clean tungsten (110) surface, HfCl4 adsorbed on a full inhibitor layer of butylsilane (bound by SiH3(nBu) → SiC4H11* + ½ H2; 4.7 per nm²), cell footprint 1.48 nm²
functional: rev-vdW-DF2//r2SCAN+rVV10
remark: not checked against measurements
molecular adsorption energy (negative if bound): -0.31 eV

OH-terminated amorphous HfO2 (6.7 OH nm⁻²), ZrCl4 adsorbed on a full inhibitor layer of (dimethylamino)trimethylsilane (bound by SiMe3(NMe2) + H* → SiC3H9* + C2H7N; 2.5 per nm²), cell footprint 1.19 nm²
functional: HSE06-D3(BJ)//r2SCAN+rVV10
remark: not checked against measurements; one patch of a glass that a learned potential made
molecular adsorption energy (negative if bound): -1.48 eV

OH-terminated amorphous SiO2 (4.1 OH nm⁻²), bis(cyclopentadienyl)nickel adsorbed on a full inhibitor layer of (dimethylamino)trimethylsilane (bound by SiMe3(NMe2) + H* → SiC3H9* + C2H7N; 2.8 per nm²), cell footprint 1.45 nm²
functional: rev-vdW-DF2//r2SCAN+rVV10
remark: not checked against measurements; one patch of a glass that a learned potential made; the slab has a lower form
molecular adsorption energy (negative if bound): -0.48 eV

clean copper (111) surface, bis(hexafluoroacetylacetonato)copper adsorbed on a full inhibitor layer of butanethiol (bound by BuSH → C4H9S* + ½ H2; 6.1 per nm²), less one molecule per cell,, cell footprint 1.48 nm²
functional: optB88-vdW//r2SCAN+rVV10
remark: not checked against measurements; the adsorbed precursor is ionized, so this holds only at about one per cell
molecular adsorption energy (negative if bound): -1.56 eV